## tulameenite (FePt₂Cu)
r²SCAN results
formation energy: -0.31 eV atom⁻¹

## magnesium gallate (MgGa₂O₄) [P4₁22, tetragonal]
r²SCAN results
volume per atom: 10.1 A^3/atom

## CoP2 [P21/c]
r²SCAN results
density: 5.17 g/cm3
atomization energy per atom: 4.35 eV atom⁻¹
lab value: density 5.08 g/cm³ (monoclinic, 300 K)

## Sr₂La₂O₅ [Cmce, orthorhombic]
r2SCAN+U, at the ground state's structure results
Ce(III) 5d level depth below EC (est.): 0.32 eV

## MnFeGaO4 [Imma]
r2SCAN+U results
B0: 186 GPa

## CrTa2O6 [P42/mnm]
HSE06 results
calculated direct gap Eg^dir: 1.23 eV
calculated Eg (with SOC): 1.03 eV

## La3In5O12 [Ia-3d]
DD-r2SCANH with spin-orbit coupling results
DD-r2SCANH minimum direct gap minus fundamental gap: 0.00 eV

## CaAl₂As₂ [R3̄m, rhombohedral]
r²SCAN results
density: 3.48 g/cm3
decomposition energy ΔEd (compound minus competing phases): 34 meV/atom
atomization energy per atom: 3.83 eV atom⁻¹

## ZrNBr [R-3m]
the RPA on parting layers (on PBEsol's orbitals, with r2SCAN+D4's spacing and relaxation) results
E_exf (RPA): 12.8 meV/Å^2

## La3Pd3Al [Cmcm], (021) surface
r²SCAN results
vacuum work function: 2.68 eV

## Cu₂Al₂TeSe₃ [C2, monoclinic]
the study of doping limits (r2SCAN, against HSE06's band edges) results
n-type doping limit below the CBM: 1.046 eV
p-type Fermi level limit above Ev: 0.02 eV

## Nb4C2P [Cmcm], (023) surface
r²SCAN results
surface energy: 2.10 J/m²

## Nb₈WMo₇O₃₂ [Fmm2, orthorhombic]
r2SCAN+U results
B0: 198 GPa

## NiIrO₄ [P2/c, monoclinic], (110) face, slab: large
RPBE results
RPBE adsorption energy of CO: -2.103 eV

## RbCuPdSe₅ [P2₁/m, monoclinic]
r²SCAN results
magnetic moment: 0.00 μB per atom

## Co2Mn3O8 [Pmn21], (010) surface
r²SCAN results
IP: 6.09 eV

## Ca₁₂Ti₁₁Ge(BO₃)₂₄ [P1̄, triclinic]
r²SCAN results
density: 3.32 g/cm3
decomposition energy ΔEd (compound minus competing phases): 4 meV/atom
atomization energy per atom: 6.60 eV atom⁻¹

## HfNb5C6 [C2/m], (111) surface, sites: 1
RPA, on RPBE's structures results
oxygen adsorption energy in the random phase approximation: -1.52 eV

## HfGeTe₄ [Cmc2₁, orthorhombic]
r²SCAN results
m*_DOS,e: 0.70 m₀
valence-band DOS effective mass: 0.53 m₀
r²SCAN mean hole effective mass mh*: 0.47 m₀
smallest vertical gap to the next band up among states near the conduction band edge: 0.00 eV
m*e along the lightest axis: 0.35 m₀
maximum directional electron effective mass: 0.53 m₀

## HfZr₂N₄ [Pnma, orthorhombic], carriers: holes
HSE06 results
mh* in the lightest direction (HSE06): 0.53 m₀
largest eigenvalue of the HSE06 hole effective mass tensor: 1.70 m₀
assured valence-band density of states effective mass at the HSE06 level: 0.79 m₀
valence band complexity factor Nv*K* from HSE06: 1.0
assured hole complexity factor calculated with the HSE06 hybrid functional: 1.0
minimum vertical separation between the two highest valence bands near the VBM (HSE06): 0.23 eV

## layered perovskite distrontium ruthenate
r²SCAN results
formation energy: -2.35 eV atom⁻¹

## In₄Sb₃As [P4̄3m, cubic]
HSE06 results
calculated direct gap Eg^dir: 0.23 eV
calculated Eg (with SOC): 0.00 eV

## NbSe₄ [P4/mcc, tetragonal]
r²SCAN results
volume per atom: 22.8 A^3/atom

## monoclinic LaTaO4 [P21/c], interstitial Na
r2SCAN, against HSE06's band edges results
donor level below the CBM: 0.31 eV
depth of the defect's deepest level from the nearer band edge: 0.31 eV

## As₁₆S₁₇ [P1, triclinic]
DD-RSH-CAM with spin-orbit coupling results
calculated DD-RSH-CAM direct–fundamental gap difference Eg,dir − Eg: 0.00 eV

## Ta₄FeCu [P4/mcc, tetragonal]
r²SCAN results
shear elastic modulus: 79 GPa
elastic modulus: 211 GPa

## Sn3Te4 [C2/m]
r²SCAN results
magnetic moment: 0.00 μB per atom

## Sr₄Al₆MoO₁₆ [I4̄m2, tetragonal]
r²SCAN results
magnetic moment: 0.00 μB per atom

## BiInO₂ [P6₃/mmc, hexagonal]
r2SCAN+rVV10 results
density: 8.90 g/cm3
decomposition energy ΔEd (compound minus competing phases): 59 meV/atom
atomization energy per atom: 4.14 eV atom⁻¹
electronic density of states at the Fermi level N(EF): 0.13 per eV per atom

## Hf₂IrN₂ [I4/mmm, tetragonal]
r2SCAN, harmonic results
lowest optical phonon frequency ω_opt(Γ) in r2SCAN (< 0 if imaginary): 110 cm^-1
r2SCAN frequency of the highest-lying Γ phonon before the LO-TO correction: 704 cm^-1
min. cell-doubling phonon freq. (r2SCAN, imaginary as negative): 71 cm^-1
max. imag. phonon freq. (r2SCAN, listed as negative, 0 if none): 0 cm^-1
upper limit of the r2SCAN phonon spectrum: 704 cm^-1
centre of gravity of the r²SCAN vibrational density of states: 301 cm^-1

## Cu₁₆Mg₈Sn₇MoTe₃₂ [I4̄2m, tetragonal]
HSE06 results
calculated energy gap: 1.03 eV

## Ta₂Cu [I4/mmm, tetragonal], (114) face
r²SCAN results
vacuum work function: 4.02 eV